DFT results

| Crystal | Space group | Method | Result |
|---|---|---|---|
| PtGa | Pnma | r2SCAN | minimum platinum–gallium bond distance d_min 2.55 Å |
| Al4Ge2W3 | C2 | r2SCAN | first-neighbor distance r(Al–Al) 2.60 Å; minimum tungsten–germanium bond distance d_min 2.61 Å; minimum aluminum–germanium bond distance d_min 2.62 Å |
| C8H8AgF3N4O3S | P-1 | r²SCAN+rVV10 | minimum carbon–hydrogen bond distance d_min 1.08 Å; minimum carbon–nitrogen bond distance d_min 1.32 Å; minimum carbon–fluorine bond distance d_min 1.33 Å; minimum oxygen–sulfur bond distance d_min 1.45 Å; minimum silver–nitrogen bond distance d_min 2.18 Å |
| Al2Y3Zn3 | Cmcm | r2SCAN | minimum zinc–aluminum bond distance d_min 2.56 Å; minimum yttrium–zinc bond distance d_min 3.07 Å |